[TASK] O vacancy near the interface of monoclinic ZrO2 with its (001) face on amorphous SiO2, 0.5 Å into the monoclinic ZrO2 from interface 2, at a site bonded to 1 Si + 2 Zr (remark: one site in one model; shallow levels aren't counted; a nearby site is lower; a lower state of another sort isn't counted): lowest-formation-energy charge state at the VBM of monoclinic ZrO2 = 2 e, lowest-energy charge state with EF at the CBM of monoclinic ZrO2 = 0.00 e